Simulation summary

ThIn₂Se₃ (C2/m) by r²SCAN+rVV10 -> density 6.31 g/cm³, energy above competing phases 111 meV/atom, cohesive energy 4.42 eV/atom
Al₂CuAgTe₄ (I4̄) by r²SCAN -> volume 29.0 Å³ per atom
Al₂Ru₂Ta (I4/mmm) by r²SCAN -> volume 14.5 Å³ per atom
Cs₁₂Ag₅CuGeTa₅Te₅S₁₉ (P1) by HSE06 -> calculated least direct gap 1.21 eV, calculated band gap with spin-orbit coupling 1.14 eV